1. zinc-blende InP [F-43m], Sb on In's site, charge +1, 1 unpaired electron: r²SCAN on-site spring constant k$_{min}$ of antimony in the most compliant direction 8.8 eV/Å², Sb self-force constant in the principal direction of intermediate stiffness 8.8 eV/Å², Sb self-force constant along the stiffest principal axis 8.9 eV/Å²
2. periclase (magnesium monoxide), point defect Sb$_\text{Mg}$, defect charge of +1: HSE isotropic on-site force constant of Sb 18.1 eV/Å²